Relaxed structures from a DFT study of a C dangling bond (backed by three C) near the interface of SiO2 on diamond(111)

They can include metastable forms and reference structures, such as a clean host or a free molecule. Learned potentials proposed many of the starting structures, and made any amorphous part.

A periodic cell (C400H7O132Si48, charge -1), relaxed in HSE06:
587
Lattice="11.3272 10.8996 0 -8.8101 10.8996 0 0.5318 0.5294 20.6019" pbc="T T T"
C -1.108 2.307 0.748
C 1.389 2.316 0.728
C -2.375 4.477 0.712
C 2.637 4.502 0.746
C -3.649 6.676 0.727
C 1.374 6.658 0.701
C 3.896 6.686 0.743
C 6.422 6.676 0.729
C -2.396 8.834 0.723
C 0.127 8.838 0.694
C 7.675 8.832 0.725
C 2.659 8.854 0.701
C -8.675 11.027 0.713
C -6.147 11.026 0.73
C -3.643 11.011 0.68
C -1.123 11.025 0.706
C 1.394 11.031 0.714
C 3.924 11.028 0.732
C 6.426 11.011 0.681
C 8.946 11.021 0.704
C -4.9 13.211 0.696
C -2.379 13.205 0.696
C 0.156 13.215 0.742
C 2.643 13.222 0.722
C 5.163 13.214 0.692
C 7.684 13.203 0.701
C -3.644 15.395 0.715
C -1.108 15.378 0.705
C 1.391 15.384 0.748
C 3.888 15.403 0.738
C 6.421 15.395 0.715
C 0.123 17.534 0.747
C 2.629 17.55 0.695
C 5.152 17.585 0.745
C 1.385 19.732 0.689
C 3.915 19.751 0.705
C 0.131 4.483 0.773
C -1.14 6.642 0.753
C -4.905 8.844 0.756
C 5.166 8.845 0.756
C 0.139 1.579 1.237
C 3.909 3.766 1.229
C -2.395 5.93 1.232
C 2.638 5.95 1.23
C -6.161 8.13 1.248
C -3.651 8.121 1.247
C -1.133 8.112 1.232
C 1.392 8.119 1.201
C 3.908 8.13 1.246
C 6.419 8.121 1.249
C -7.416 10.3 1.246
C -4.896 10.294 1.233
C -2.385 10.295 1.233
C 0.133 10.295 1.206
C 2.653 10.302 1.246
C 5.173 10.295 1.234
C 7.684 10.294 1.234
C 10.202 10.292 1.203
C -6.156 12.481 1.229
C -3.641 12.476 1.184
C -1.119 12.478 1.229
C 1.398 12.483 1.234
C 3.909 12.485 1.228
C 6.423 12.476 1.185
C 8.946 12.474 1.23
C -2.382 14.661 1.216
C 0.167 14.676 1.24
C 2.615 14.681 1.243
C 5.162 14.667 1.227
C 7.681 14.66 1.218
C -1.133 16.828 1.228
C 1.387 16.797 1.24
C 3.894 16.847 1.226
C 0.127 19.006 1.231
C 2.649 19.013 1.201
C -1.119 3.761 1.263
C 1.384 3.766 1.266
C 0.128 5.928 1.261
C 5.162 5.946 1.255
C 6.419 16.845 1.255
C -3.642 12.477 2.747
C 6.424 12.478 2.748
C 0.137 1.578 2.774
C -1.13 3.758 2.787
C 1.392 3.758 2.79
C -2.392 5.933 2.773
C 0.133 5.941 2.786
C 2.642 5.945 2.772
C 5.164 5.94 2.781
C -6.167 8.124 2.778
C -3.643 8.118 2.778
C -1.127 8.118 2.77
C 1.391 8.12 2.757
C 3.903 8.124 2.778
C 6.428 8.118 2.778
C -7.418 10.3 2.775
C -4.897 10.305 2.771
C -2.386 10.299 2.768
C 0.132 10.295 2.756
C 2.652 10.301 2.775
C 5.173 10.305 2.771
C 7.684 10.299 2.768
C 10.201 10.293 2.755
C -6.157 12.482 2.77
C -1.126 12.477 2.765
C 1.396 12.48 2.77
C 3.911 12.484 2.769
C 8.942 12.475 2.766
C -4.901 14.66 2.769
C -2.385 14.658 2.763
C 0.125 14.656 2.778
C 2.655 14.656 2.781
C 5.166 14.66 2.768
C 7.682 14.658 2.764
C -1.131 16.831 2.769
C 1.392 16.845 2.777
C 3.898 16.844 2.768
C 6.421 16.84 2.781
C 0.133 19.017 2.769
C 2.648 19.018 2.756
C 0.132 3.03 3.294
C 2.652 3.033 3.289
C -3.648 5.21 3.285
C -1.129 5.212 3.291
C 1.391 5.215 3.295
C 3.904 5.214 3.283
C -4.905 7.395 3.288
C -2.386 7.39 3.284
C 0.134 7.395 3.282
C 2.646 7.396 3.283
C 5.165 7.395 3.288
C -6.159 9.576 3.286
C -3.642 9.574 3.284
C -1.125 9.572 3.277
C 1.39 9.572 3.274
C 3.91 9.576 3.286
C 6.427 9.574 3.285
C 8.944 9.57 3.277
C 10.201 11.747 3.275
C -7.416 11.753 3.284
C -4.898 11.756 3.278
C -2.385 11.753 3.273
C 0.134 11.75 3.273
C 2.652 11.755 3.283
C 5.169 11.756 3.278
C 7.682 11.752 3.274
C -3.643 13.93 3.272
C -1.128 13.93 3.285
C 1.391 13.933 3.287
C 3.909 13.934 3.29
C 6.424 13.93 3.273
C 8.939 13.929 3.284
C -2.387 16.109 3.284
C 0.132 16.11 3.284
C 2.647 16.113 3.288
C 5.161 16.113 3.281
C -1.126 18.288 3.282
C 1.392 18.293 3.284
C 3.904 18.294 3.282
C 2.649 20.47 3.273
C 0.131 3.03 4.825
C 2.652 3.033 4.825
C -3.646 5.211 4.819
C -1.128 5.213 4.821
C 1.392 5.214 4.826
C 3.906 5.212 4.819
C -4.903 7.393 4.82
C -2.384 7.392 4.818
C 0.135 7.395 4.819
C 2.648 7.394 4.819
C 5.166 7.393 4.82
C -6.159 9.575 4.82
C -3.642 9.575 4.818
C -1.124 9.573 4.816
C 1.39 9.572 4.812
C 3.91 9.576 4.82
C 6.428 9.575 4.818
C 8.945 9.573 4.816
C 0.132 11.75 4.812
C 10.2 11.749 4.813
C -7.418 11.753 4.819
C -4.9 11.756 4.818
C -2.386 11.753 4.814
C 2.651 11.754 4.818
C 5.169 11.756 4.818
C 7.682 11.753 4.814
C -3.644 13.929 4.816
C -1.131 13.928 4.819
C 1.39 13.93 4.82
C 3.912 13.932 4.825
C 6.424 13.929 4.817
C 8.939 13.929 4.819
C -2.386 16.11 4.818
C 0.131 16.112 4.816
C 2.651 16.114 4.821
C 5.163 16.112 4.818
C -1.124 18.291 4.817
C 1.393 18.296 4.819
C 3.905 18.293 4.817
C 2.649 20.471 4.813
C -1.129 2.3 5.33
C 1.392 2.305 5.335
C -2.388 4.485 5.328
C 0.133 4.486 5.331
C 2.651 4.487 5.337
C -3.644 6.666 5.329
C -1.125 6.666 5.329
C 1.393 6.668 5.335
C 3.907 6.664 5.33
C 6.425 6.666 5.328
C -4.9 8.847 5.329
C -2.383 8.848 5.327
C 0.136 8.846 5.33
C 2.648 8.848 5.327
C 5.169 8.847 5.329
C 7.686 8.847 5.327
C -6.159 11.029 5.331
C -3.642 11.028 5.329
C -1.127 11.026 5.327
C 1.39 11.026 5.325
C 3.909 11.03 5.33
C 6.427 11.028 5.329
C 8.941 11.025 5.328
C -4.902 13.207 5.337
C -2.387 13.203 5.332
C 0.13 13.201 5.328
C 2.65 13.205 5.333
C 5.167 13.207 5.338
C 7.682 13.203 5.331
C -3.646 15.383 5.328
C -1.128 15.384 5.327
C 1.391 15.385 5.327
C 3.909 15.387 5.336
C 6.421 15.383 5.329
C 0.134 17.565 5.328
C 2.651 17.567 5.334
C 5.164 17.564 5.33
C 1.394 19.746 5.331
C 3.906 19.746 5.327
C 2.649 21.924 5.326
C -1.13 2.301 6.866
C 1.39 2.305 6.87
C -2.386 4.485 6.858
C 0.133 4.486 6.861
C 2.651 4.488 6.875
C -3.641 6.667 6.863
C -1.124 6.665 6.862
C 1.394 6.667 6.871
C 3.908 6.664 6.867
C 6.428 6.667 6.863
C -4.899 8.848 6.86
C -2.381 8.849 6.861
C 0.137 8.845 6.867
C 2.65 8.847 6.861
C 5.17 8.848 6.86
C 7.688 8.848 6.861
C -6.161 11.029 6.867
C -3.643 11.028 6.866
C -1.128 11.025 6.868
C 1.39 11.025 6.861
C 3.908 11.029 6.866
C 6.426 11.028 6.866
C 8.941 11.024 6.869
C -4.904 13.207 6.879
C -2.388 13.202 6.869
C 0.129 13.201 6.864
C 2.649 13.205 6.869
C 5.165 13.207 6.88
C 7.681 13.202 6.869
C -3.646 15.384 6.866
C -1.127 15.385 6.857
C 1.391 15.386 6.859
C 3.909 15.388 6.874
C 6.423 15.384 6.866
C 0.135 17.564 6.861
C 2.653 17.566 6.87
C 5.166 17.564 6.866
C 1.396 19.745 6.868
C 3.908 19.746 6.861
C 2.649 21.924 6.862
C 0.131 1.575 7.379
C -1.128 3.756 7.364
C 1.391 3.76 7.376
C -2.387 5.94 7.372
C 0.138 5.94 7.375
C 2.65 5.941 7.392
C 5.171 5.936 7.376
C -6.161 8.118 7.364
C -3.634 8.126 7.374
C -1.123 8.118 7.369
C 1.398 8.117 7.388
C 3.908 8.119 7.364
C 6.434 8.126 7.373
C -7.422 10.301 7.372
C -4.899 10.301 7.372
C -2.386 10.301 7.382
C 0.134 10.298 7.377
C 2.647 10.301 7.372
C 5.17 10.301 7.371
C 7.682 10.301 7.382
C 10.202 10.297 7.378
C -6.166 12.48 7.391
C -3.646 12.479 7.386
C -1.13 12.474 7.387
C 1.389 12.475 7.378
C 3.903 12.48 7.391
C 6.423 12.479 7.386
C 8.938 12.474 7.387
C -4.904 14.661 7.394
C -2.386 14.659 7.37
C 0.131 14.656 7.363
C 2.65 14.66 7.374
C 5.164 14.661 7.394
C 7.682 14.659 7.37
C -1.128 16.839 7.371
C 1.396 16.839 7.374
C 3.908 16.841 7.391
C 6.429 16.836 7.376
C 0.136 19.017 7.369
C 2.656 19.017 7.388
C 0.127 1.577 8.918
C -1.127 3.764 8.887
C 1.388 3.761 8.905
C -2.377 5.935 8.907
C 0.13 5.934 8.908
C 2.649 5.942 8.944
C 5.178 5.941 8.913
C -6.155 8.13 8.886
C -3.63 8.126 8.912
C -1.121 8.115 8.896
C 1.401 8.114 8.94
C 3.914 8.13 8.886
C 6.438 8.126 8.912
C -7.414 10.294 8.904
C -4.91 10.297 8.901
C -2.387 10.3 8.928
C 0.133 10.295 8.914
C 2.655 10.294 8.904
C 5.159 10.297 8.901
C 7.682 10.3 8.928
C 10.201 10.295 8.915
C -6.17 12.479 8.941
C -3.651 12.479 8.927
C -1.13 12.476 8.936
C 1.386 12.477 8.918
C 3.899 12.479 8.941
C 6.418 12.479 8.927
C 8.938 12.475 8.937
C -4.905 14.662 8.946
C -2.383 14.659 8.898
C 0.131 14.664 8.886
C 2.646 14.66 8.904
C 5.163 14.662 8.946
C 7.685 14.659 8.899
C -1.118 16.835 8.906
C 1.389 16.834 8.907
C 3.908 16.842 8.944
C 6.436 16.84 8.913
C 0.137 19.014 8.896
C 2.659 19.013 8.94
C 0.117 3.034 9.406
C -3.629 5.214 9.431
C -1.124 5.209 9.389
C 1.38 5.215 9.442
C 3.914 5.219 9.448
C -4.884 7.412 9.381
C -2.377 7.382 9.427
C 0.14 7.379 9.428
C 5.185 7.412 9.381
C -6.159 9.572 9.387
C -3.652 9.576 9.442
C -1.126 9.571 9.419
C 1.4 9.564 9.431
C 3.91 9.572 9.387
C 6.416 9.576 9.442
C 8.943 9.571 9.419
C -7.424 11.742 9.445
C -4.92 11.748 9.43
C 0.126 11.749 9.437
C 2.644 11.743 9.445
C 5.148 11.748 9.43
C 10.195 11.749 9.438
C -3.647 13.932 9.434
C -1.113 13.935 9.411
C 1.376 13.934 9.405
C 6.421 13.932 9.435
C 8.955 13.935 9.412
C -2.37 16.114 9.43
C 0.134 16.108 9.389
C 2.639 16.114 9.442
C 5.173 16.119 9.448
C -1.118 18.282 9.426
C 1.398 18.278 9.428
C 2.658 20.464 9.431
C 2.64 3.035 9.457
C 2.67 7.403 9.453
C -2.392 11.753 9.457
C 7.676 11.753 9.457
C 3.898 13.935 9.457
C 3.928 18.302 9.453
H -1.126 5.2 10.473
H -6.159 9.565 10.47
H 3.91 9.565 10.47
H 0.132 16.099 10.473
O 0.063 3.054 10.799
O -2.355 7.337 10.837
O 0.142 7.332 10.832
O -4.837 7.477 10.754
O 5.232 7.477 10.754
O 1.436 9.537 10.838
O -1.124 9.571 10.822
O 8.945 9.571 10.822
O -4.981 11.725 10.827
O 0.11 11.742 10.837
O 5.088 11.725 10.827
O 10.178 11.742 10.838
O -3.647 13.929 10.841
O 6.422 13.929 10.841
O -1.063 13.956 10.806
O 1.322 13.953 10.798
O 9.006 13.956 10.806
O -1.097 18.237 10.836
O 1.399 18.233 10.832
O 2.695 20.437 10.839
O 2.622 3.043 10.87
O -3.579 5.209 10.853
O 1.325 5.221 10.858
O 3.935 5.239 10.864
O 2.724 7.456 10.877
O -3.7 9.578 10.863
O 6.369 9.577 10.863
O -7.417 11.706 10.865
O 2.652 11.706 10.864
O -2.412 11.754 10.876
O 7.657 11.753 10.876
O 3.88 13.943 10.869
O -2.322 16.109 10.852
O 2.584 16.12 10.858
O 5.195 16.139 10.864
O 3.984 18.356 10.877
Si 1.32 3.743 11.506
Si 4.037 6.728 11.479
Si -1.1 8.11 11.48
Si 1.353 10.995 11.516
Si -3.713 11.051 11.534
Si 6.356 11.05 11.534
Si -2.344 14.616 11.479
Si 2.578 14.642 11.507
Si 7.724 14.616 11.479
Si 5.295 17.628 11.479
Si 0.157 19.009 11.481
Si 2.611 21.894 11.516
O 4.47 6.817 13.006
O 5.733 17.719 13.006
O 1.074 3.668 13.078
O -1.036 8.252 13.062
O 1.257 10.914 13.108
O 11.328 10.919 13.108
O -3.875 11.098 13.136
O 6.196 11.097 13.137
O -2.256 14.482 13.059
O 7.818 14.481 13.06
O 2.333 14.566 13.078
O 0.216 19.157 13.062
O -2.889 6.804 14.078
O -1.634 17.706 14.074
Si -4.51 6.565 14.181
Si 5.558 6.563 14.179
Si -1.578 7.716 14.477
Si -2.947 14.518 14.519
Si 7.118 14.517 14.516
Si -0.322 18.617 14.479
Si 0.829 3.336 14.637
O -4.027 13.312 14.641
O 6.04 13.311 14.637
Si 2.092 14.237 14.639
O 6.441 15.965 14.65
O 5.177 5.065 14.65
Si 11.482 11.149 14.702
Si 1.416 11.151 14.701
Si -3.922 11.683 14.664
Si 6.148 11.682 14.663
O 0.731 1.748 14.899
O 1.998 12.645 14.895
O -0.558 3.925 15.229
O -0.317 6.953 15.183
O 0.699 14.816 15.225
O 0.938 17.862 15.183
O 2.108 4.028 15.341
O -4.927 7.61 15.303
O 5.137 7.609 15.299
O 2.532 10.149 15.299
O -2.483 11.439 15.32
O 7.587 11.447 15.321
O 3.375 14.923 15.337
O 3.791 21.052 15.299
O -1.88 8.948 15.492
O 8.177 8.953 15.489
O 0.031 10.853 15.49
O 10.097 10.854 15.49
O -5.075 10.968 15.561
O 4.995 10.964 15.559
O -1.821 14.503 15.657
O 8.245 14.502 15.658
Si -1.449 10.434 16.012
Si 8.616 10.433 16.013
Si -1.726 4.126 16.336
Si -0.463 15.026 16.34
Si -6.323 10.271 16.36
Si 3.745 10.273 16.36
O 3.211 6.257 16.497
O 4.478 17.151 16.498
Si 2.37 4.893 16.676
Si -0.219 6.472 16.738
Si 4.413 7.321 16.694
Si 3.627 15.787 16.68
Si 1.04 17.376 16.741
Si 5.671 18.217 16.696
O -1.648 5.678 16.864
O -0.393 16.582 16.853
O 0.899 5.374 17.144
O -6.095 8.824 17.06
O 3.969 8.823 17.06
O 2.154 16.272 17.118
O -1.639 10.599 17.616
O 8.43 10.607 17.616
O -1.617 3.271 17.694
O 3.083 3.853 17.691
O -4.561 6.675 17.7
O 5.497 6.669 17.7
O 0.191 7.75 17.671
O -6.78 11.134 17.656
O 3.289 11.131 17.656
O -0.361 14.173 17.694
O 4.341 14.749 17.69
O 1.455 18.65 17.671
Si 0.556 7.858 19.249
Si -1.81 10.772 19.212
Si 8.259 10.769 19.213
Si -6.86 10.89 19.247
Si 3.213 10.898 19.248
Si -1.785 3.496 19.267
Si 3.172 3.622 19.272
Si 5.663 6.536 19.284
Si -0.503 14.414 19.274
Si 4.405 14.532 19.28
Si 6.919 17.435 19.284
Si 1.82 18.732 19.257
O 0.668 0.673 19.915
O 1.895 2.89 19.919
O -1.788 4.991 19.895
O 1.86 7.138 19.879
O -3.13 7.257 19.922
O 6.928 7.266 19.923
O -1.894 9.327 19.919
O 0.64 9.344 19.87
O 8.17 9.331 19.922
O 3.24 9.4 19.884
O -3.124 11.475 19.858
O -0.582 11.541 19.9
O 4.509 11.539 19.935
O 6.95 11.481 19.859
O 9.489 11.55 19.898
O -5.57 11.553 19.933
O 1.923 11.56 19.916
O -1.833 13.727 19.892
O 8.226 13.724 19.896
O -4.369 13.758 19.886
O 3.157 13.759 19.913
O 5.691 13.765 19.884
O -3.133 15.947 19.897
O -0.561 15.904 19.887
O 6.961 15.948 19.898
O 4.409 15.982 19.945
O 3.143 18.057 19.872
O 1.898 20.238 19.867
O 4.504 20.303 19.888
O -0.51 2.849 19.964
O 3.118 5.071 19.953
O -0.639 7.099 19.972
O 4.412 7.274 19.953
O 0.743 13.721 19.958
O 0.598 18.019 19.966
O 5.682 18.185 19.954
H 0.664 5.009 20.292
H -4.374 9.369 20.273
H 5.699 9.372 20.274
